Computed values

crystal; case; method; formation energy [eV/atom]
In5AlSe6; sheet; PBE; -0.56